First-principles data

We ran HSE06 on the (101) surface of Nb$_{8}$Au in #139 (6.4 Å thick film) and found that its theoretical band gap is 0.0 eV.
When the (001) surface of Sr$_{2}$Ga$_{3}$ in #63 (6.5 Å thick film) is calculated with HSE06, the theoretical band gap is 0.0 eV.
When the (010) surface of FeAsSe in #14 (8.7 Å thick film) is calculated with HSE06, the theoretical band gap is 0.3 eV. In experiments on bulk FeAsSe (arsenopyrite type, P21/c), the band gap is 0.6 eV (ceramic, thermal gap, from resistivity at 600-900 K, resistivity vs temperature).
We ran MGGAC on the (100) surface of Li3BrI2 in Imm2 (10.9 Å film) and found that its theoretical band gap is 5.8 eV.